Computed values

| compound | space group | case | theory | remark | result |
|---|---|---|---|---|---|
| ordered K0.6Na0.4I(010) slab | #71 | 10.3 Å slab | LDA | - | theoretical minimum vertical band gap 3.517 eV |
| Hf4InTe8 | #166 | neutral hafnium-site vacancy (VHf) (site 1 of 2), 26-atom host supercell, chemical potentials taken from the elemental phases | optB88-vdW | doubtful | defect formation energy 2.13 eV |
| Ta4Pt | #87 | - | r2SCAN | - | density of states within about 0.4 eV of the Fermi energy 0.708 states/eV per atom |
| ordered In0.8Ga0.2As0.6Sb0.4(11-20) slab | #160 | 8.7 Å slab | HSE12+SOC | - | theoretical band gap 1.45 eV |